* Bi4 Se7 Sn1 [P$\bar{3}$m1]: r2SCAN+rVV10 (remark: without LO-TO splitting) highest zone-center phonon frequency 181 cm-1